Simulation summary

Q: What does HSE06@PBE give for CdHgBr₂I₂ (P4̄m2, no. 115) ((001) in-plane biaxial strain of +3%, no out-of-plane cell relaxation)?
A: The calculated smallest direct gap is 2.115 eV.

Q: What does GGA-PBE give for sodium chloride (ε_[111] = -1.5%, uniaxial)?
A: The calculated smallest direct gap is 5.178 eV.
As measured, unstrained NaCl (NaCl type, Fm-3m) has a band gap of 8.5 eV.